First-principles data

Ag7Bi3 (space group C2/m) by vdW-DF2 → density of states within about 0.2 eV of the Fermi level 0.355 states/eV per atom